We ran r2SCAN+SOC on Si substituting for Zn in ilmenite-type ZnGeO3 (space group R-3) (1 in 8) and found that its energy of substitution is 2.71 eV.